Computed values

| Formula | Space group | System | Method | Remark | Result |
|---|---|---|---|---|---|
| bare (111)-oriented copper surface | - | C atom (bonded to 2 F and C, and to Cu of the surface; one of 2 alike) of intact adsorbed C2F4, θ = 1.14 nm⁻² | PBEsol ΔSCF on r2SCAN+rVV10 geometries | its lab check passed, but had no case like this | Fermi-referenced C 1s XPS binding energy calibrated to a single measured peak 286.93 eV |
| N2/Cu2O(111), clean surface | - | intact molecule, surface coverage 0.81 nm^-2 | r2SCAN+rVV10 | distant slab atoms move, so it may depend on the cell's size; the surface is metastable, as it has a lower form | net atoms-in-molecules (Bader) charge on the adsorbate -0.10 e; vacuum level shift ΔE_vac due to adsorption -0.25 eV |
| outward diffusion of O at the Al-terminated γ-TiAl(110) surface | - | indices of the four-atom cell, the most weakly bound atom of an adsorbed layer of 4.4 O atoms/nm² (3 per cell), with the others left on the surface, from its most stable site up to 2.15 Å deep to that on the surface | RPBE + harmonic transition-state theory on rescaled rev-vdW-DF2 geometries and vibrations | not checked against measurements; the shallow and deep sites lie at nearly one depth | lg(k/s⁻¹) at 200 °C 4.6; lg(k/s⁻¹) at 300 °C 6.1; lg(k/s⁻¹) at 400 °C 7.1 |
| gas-phase dissociative ionization e⁻ + HNEt2 → CH3CHNHCH2CH3 + H⁺ + 2 e⁻ | - | parent molecule: diethylamine | r2SCAN-D4//ωB97X-D3(BJ) | - | 0 K thermochemical threshold energy 17.24 eV |
| amorphous HfO2 with 6.7 OH per nm² | - | reaction [C4H9S]* + MoCl5 → Cl* + [C4H9S]MoCl4 at a full inhibitor layer of butanethiol (bound by BuSH + OH* → C4H9S* + H2O; 3.3 per nm²), less one molecule per cell,, 1.19 nm² cell, gas at 10 Pa | transition-state theory on r2SCAN+rVV10 | not checked against measurements; from a constrained structure, not a true saddle; in the adsorbed product the ligand only bridges to the surface; one patch of a glass that a learned potential made; the products lie above the transition state; with estimated vibrations | log₁₀ of the net reaction rate per surface site (s⁻¹) at 250 °C, side reactions ignored 4.1; log₁₀ of the net reaction rate per surface site (s⁻¹) at 400 °C, side reactions ignored 4.1; log₁₀ of the net reaction rate per surface site (s⁻¹) at 550 °C, side reactions ignored 4.0 |
| wurtzite ZnO | P63mc | As_O, q = -1, defect density 1×10²⁰ cm⁻³, without phonon-carrier scattering | r2SCAN + T-matrix and Boltzmann transport | this method missed its lab check on dopants that give free carriers | average phonon-defect scattering rate at 1.5 THz due to the mass difference only 0.85 ns⁻¹; average phonon-defect scattering rate at 2 THz due to the mass difference only 3.4 ns⁻¹; average phonon-defect scattering rate at 3 THz due to the mass difference only 15 ns⁻¹; average phonon-defect scattering rate at 4 THz due to the mass difference only 8.8 ns⁻¹ |
| amorphous In-Zn oxide (In:Zn = 1:1) | - | O atom (bonded to 1 In and 3 Zn; 2.96 Å from the defect) at an O vacancy holding one H (charge -1; as H on metal; the missing O was bonded to 1 In and 3 Zn; nearest metals Zn at 1.8 Å, Zn at 2.1 Å, In at 2.2 Å, Zn at 2.4 Å and Zn at 3.3 Å) | r2SCAN | not checked against measurements; a learned potential made the glass; it may ionize in a larger cell; metals trap two of the electrons, and in HSE06 such forms are almost never as stable as charge +1; without the cell's charged background, about 0.2 eV higher per unit of positive charge; with the core hole its sign may differ | initial-state O 1s core-level shift (CLS) from the mean O binding energy in the defect-free film -0.34 eV; initial-state O 1s core-level binding energy shift relative to the same atom in the defect-free structure 0.08 eV |
| free pair of neutral silicon and silver atoms | - | lowest state found, referenced to the free atoms | scalar-relativistic Hartree-Fock | not checked against measurements | interatomic potential at 1.1 Å 64.41 eV; interatomic potential at 1.2 Å 40.69 eV; interatomic potential at 1.3 Å 26.14 eV; interatomic potential at 1.4 Å 16.98 eV; interatomic potential at 1.5 Å 11.07 eV; interatomic potential at 1.6 Å 7.158 eV |
| W | Im-3m | suspended (110)-oriented film, 1.79 nm in thickness,, thickness of 8 atomic planes | PBEsol on rescaled r2SCAN geometries | - | density of states at the Fermi level 0.595 states/(eV atom) |
| dissociation of adsorbed Ir(acac)3 into adsorbed Ir(acac)2 and adsorbed acac on Ir(211) | - | acac: acetylacetonate | optB88-vdW//rev-vdW-DF2 | this method puts whole depositions too far uphill | reaction energy for separately adsorbed reactants and products -3.03 eV |
| gaseous Pt(CO)2(NCMe)⁻ | - | doublet, in loosely held pieces, anion of: (acetonitrile)dicarbonylplatinum | ωB97X-D3(BJ) | - | ZPE correction 1.665 eV |
| SrF2(111) | - | reaction Sr* + pyridine(g) → Sr(py)* (py = pyridine) at a top Sr atom (originally bonded to 7 F), 1.29 nm² cell | HSE06-D3(BJ)//r2SCAN+rVV10 | not checked against measurements | reaction energy for uptake of the ligand -0.69 eV |